Calculated properties

formula; system; method; remark; result
a-SiO2 (4.1 OH/nm²); "reaction C3H9Si* + H2 → C3H10Si + H* at a full inhibitor layer of (diethylamino)trimethylsilane (bound by SiMe3(NEt2) + H* → SiC3H9* + C4H11N; 2.8 per nm²), 1.45 nm² cell, gas at 10 Pa"; transition-state theory on rev-vdW-DF2//r2SCAN+rVV10; "r2SCAN+rVV10 missed its lab check on layers' densities and losses; one patch of a glass that a learned potential made; the loss may only thin the layer; the slab has a lower form"; "log10 of the net rate per site in s⁻¹, ignoring competing reactions (150 °C) -25.9; log10 of the net rate per site in s⁻¹, ignoring competing reactions (250 °C) -20.4; log10 of the net rate per site in s⁻¹, ignoring competing reactions (350 °C) -16.6; log10 of the net rate per site in s⁻¹, ignoring competing reactions (450 °C) -13.9"
a-Si3N4 with an areal density of 4.3 per nm² for NH2 and 4.3 per nm² for NH; "reaction N-H* + Hf(OiPr)4 → N-Hf(OiPr)3* + iPrOH (Hf(OiPr)4 = tetraisopropoxohafnium) at a full inhibitor layer of acetylacetone (enol) (bound by Hacac + NH2* → C5H7O2* + NH3; 3.4 per nm²), less one molecule per cell,, 1.16 nm² cell, gas at 10 Pa"; transition-state theory on HSE06-D3(BJ)//r2SCAN+rVV10; "not checked against measurements; crowded by its periodic images; from a constrained structure, not a true saddle; its edge-sharing tetrahedra may be unusually reactive; one patch of a glass that a learned potential made; the slab has a lower form; with estimated vibrations"; "log10 of the net rate per site in s⁻¹, ignoring competing reactions (150 °C) -26.7; log10 of the net rate per site in s⁻¹, ignoring competing reactions (250 °C) -22.8; log10 of the net rate per site in s⁻¹, ignoring competing reactions (350 °C) -20.1"
clean (0001) surface of ruthenium; "reaction Ru(dmpd)2 → C14H21Ru* + H* (by C-H scission; Ru(dmpd)2 = bis(2,4-dimethylpentadienyl)ruthenium) at a full inhibitor layer of butanethiol (bound by BuSH → C4H9S* + ½ H2; 5.7 per nm²), 1.57 nm² cell, gas at 10 Pa"; transition-state theory on r2SCAN+rVV10; "not checked against measurements; a surface atom is drawn up, over an unknown barrier; from a constrained structure, not a true saddle; the final products' energy is unknown; with estimated vibrations"; "log10 of the net rate per site in s⁻¹, ignoring competing reactions (150 °C) -68.0; log10 of the net rate per site in s⁻¹, ignoring competing reactions (250 °C) -55.6; log10 of the net rate per site in s⁻¹, ignoring competing reactions (350 °C) -47.1"
OH-covered wurtzite CoO(0001) (5.7 bridging OH/nm²) as a model for the native oxide on Co; "reaction RuCp2 → C10H9Ru* + H* (by C-H scission, and then H2O leaves to the gas, taking the surface's OH with it; RuCp2 = bis(cyclopentadienyl)ruthenium), 1.40 nm² cell, gas at 10 Pa"; transition-state theory on rev-vdW-DF2//r2SCAN+rVV10; "this method missed its lab check on sticking probabilities; a higher saddle may lie on the way; an unconfirmed saddle; an upper limit; from a constrained structure, not a true saddle; this method nearly closes the oxide's gap"; "log10 of the net rate per site in s⁻¹, ignoring competing reactions (150 °C) -0.7; log10 of the net rate per site in s⁻¹, ignoring competing reactions (250 °C) -0.4; log10 of the net rate per site in s⁻¹, ignoring competing reactions (350 °C) -0.2; log10 of the net rate per site in s⁻¹, ignoring competing reactions (450 °C) -0.1"
a-Al2O3 (7.2 OH/nm²); "reaction O-H* + Ru(EtCp)2 → O-Ru(EtCp)* + EtCpH (Ru(EtCp)2 = bis(ethylcyclopentadienyl)ruthenium) at a full inhibitor layer of bis(dimethylamino)dimethylsilane (bound by SiMe2(NMe2)2 + H* → SiC4H12N* + C2H7N; 1.8 per nm²), less one molecule per cell,, 1.11 nm² cell, gas at 10 Pa"; transition-state theory on r2SCAN+rVV10; "not checked against measurements; an unconfirmed saddle; one patch of a glass that a learned potential made; the slab has a lower form; with estimated vibrations"; "log10 of the net rate per site in s⁻¹, ignoring competing reactions (150 °C) -12.8; log10 of the net rate per site in s⁻¹, ignoring competing reactions (250 °C) -10.4; log10 of the net rate per site in s⁻¹, ignoring competing reactions (350 °C) -9.1"
hydroxylated monoclinic ZrO2 (-111) surface with a bridging OH density of 4.5 nm⁻²; "reaction Zr(NMe2)4 → Zr(NMe2)3* + NMe2* (Zr(NMe2)4 = tetrakis(dimethylamido)zirconium) at a full inhibitor layer of bis(dimethylamino)dimethylsilane (bound by SiMe2(NMe2)2 + H* → SiC4H12N* + C2H7N; 2.3 per nm²), 1.33 nm² cell, gas at 10 Pa"; transition-state theory on rev-vdW-DF2//r2SCAN+rVV10; "not checked against measurements; from a constrained structure, not a true saddle; the final products' energy is unknown; the reference layer relaxed to a lower form; with estimated vibrations"; "log10 of the net rate per site in s⁻¹, ignoring competing reactions (150 °C) -70.4; log10 of the net rate per site in s⁻¹, ignoring competing reactions (250 °C) -58.5; log10 of the net rate per site in s⁻¹, ignoring competing reactions (350 °C) -50.4"
bare TiN(100) slab; "reaction MoO2Cl2 → MoO2Cl* + Cl* at a full inhibitor layer of 3-hexyne (bound by hexyne → C6H9* + ½ H2; 2.8 per nm²), less one molecule per cell,, 1.78 nm² cell, gas at 10 Pa"; transition-state theory on rev-vdW-DF2//r2SCAN+rVV10; "not checked against measurements; its electronic state is in doubt; the product can fall back, so it assumes a further step that takes 1 s; with estimated vibrations"; "log10 of the net rate per site in s⁻¹, ignoring competing reactions (250 °C) -6.4; log10 of the net rate per site in s⁻¹, ignoring competing reactions (400 °C) -4.7; log10 of the net rate per site in s⁻¹, ignoring competing reactions (550 °C) -3.7"
clean (110) surface of tungsten; "reaction [C4H12NSi]* + MoCp2H2 → H* + [C4H12NSi]MoH(C5H5)2* (MoCp2H2 = bis(cyclopentadienyl)dihydridomolybdenum) at a full inhibitor layer of bis(dimethylamino)dimethylsilane (bound by SiMe2(NMe2)2 → SiC4H12N* + C2H6N*; 1.3 per nm²), 1.48 nm² cell, gas at 10 Pa"; transition-state theory on r2SCAN+rVV10; "not checked against measurements; from a constrained structure, not a true saddle; other bonds change too; with estimated vibrations"; "log10 of the net rate per site in s⁻¹, ignoring competing reactions (150 °C) -21.8; log10 of the net rate per site in s⁻¹, ignoring competing reactions (250 °C) -17.9; log10 of the net rate per site in s⁻¹, ignoring competing reactions (350 °C) -15.2"
a-HfO2 (6.7 OH/nm²); reaction O-H* + MoO2Cl2 → O-MoO2Cl* + HCl, 1.19 nm² cell, gas at 10 Pa; transition-state theory on ωB97M-V//r2SCAN+rVV10; "r2SCAN+rVV10 missed its lab check on sticking probabilities; a lower path may exist; one patch of a glass that a learned potential made; with estimated vibrations"; "log10 of the net rate per site in s⁻¹, ignoring competing reactions (150 °C) 4.2; log10 of the net rate per site in s⁻¹, ignoring competing reactions (250 °C) 4.2; log10 of the net rate per site in s⁻¹, ignoring competing reactions (350 °C) 4.2; log10 of the net rate per site in s⁻¹, ignoring competing reactions (450 °C) 4.1"
clean (111) surface of copper; "reaction [C4H9S]* + Zr(NMe2)4 → NMe2* + [C4H9S]Zr(NMe2)3* (Zr(NMe2)4 = tetrakis(dimethylamido)zirconium) at a full inhibitor layer of butanethiol (bound by BuSH → C4H9S* + ½ H2; 6.1 per nm²), 1.48 nm² cell, gas at 10 Pa"; transition-state theory on optB88-vdW//r2SCAN+rVV10; "not checked against measurements; a higher saddle may lie on the way; a product has no bond to the surface, and might desorb; a surface atom is drawn up, over an unknown barrier; an inhibitor lifts off the surface, over an unknown barrier; from a constrained structure, not a true saddle; the product can fall back, so it assumes a further step that takes 1 s; with estimated vibrations"; "log10 of the net rate per site in s⁻¹, ignoring competing reactions (150 °C) -36.0; log10 of the net rate per site in s⁻¹, ignoring competing reactions (250 °C) -32.5; log10 of the net rate per site in s⁻¹, ignoring competing reactions (350 °C) -30.0"
clean (110) surface of molybdenum; "reaction [C2H3O]* + Ru(EtCp)2 → EtCp* + [C2H3O]Ru(EtCp)* (Ru(EtCp)2 = bis(ethylcyclopentadienyl)ruthenium) at a full inhibitor layer of acetic acid (bound by AcOH → C2H3O* + O* + ½ H2; 3.9 per nm²), 1.54 nm² cell, gas at 10 Pa"; transition-state theory on optB88-vdW//r2SCAN+rVV10; "not checked against measurements; a product has no bond to the surface, and might desorb; an unconfirmed saddle; its electronic state is in doubt; the product can fall back, so it assumes a further step that takes 1 s; with estimated vibrations"; "log10 of the net rate per site in s⁻¹, ignoring competing reactions (150 °C) -22.5; log10 of the net rate per site in s⁻¹, ignoring competing reactions (250 °C) -20.9; log10 of the net rate per site in s⁻¹, ignoring competing reactions (350 °C) -19.8"
Cu2O(100) with 5.6 bridging OH per nm² (a model of copper's native oxide); reaction Mo(MeCp)(CO)2(NO) → Mo(CO)2(NO)* + MeCp* (Mo(MeCp)(CO)2(NO) = dicarbonyl(methylcyclopentadienyl)(nitrosyl)molybdenum), 1.43 nm² cell, gas at 10 Pa; transition-state theory on optB88-vdW//r2SCAN+rVV10; "r2SCAN+rVV10 missed its lab check on sticking probabilities; the product can fall back, so it assumes a further step that takes 1 s; with estimated vibrations"; "log10 of the net rate per site in s⁻¹, ignoring competing reactions (150 °C) -22.2; log10 of the net rate per site in s⁻¹, ignoring competing reactions (250 °C) -20.8; log10 of the net rate per site in s⁻¹, ignoring competing reactions (350 °C) -19.8; log10 of the net rate per site in s⁻¹, ignoring competing reactions (450 °C) -19.1"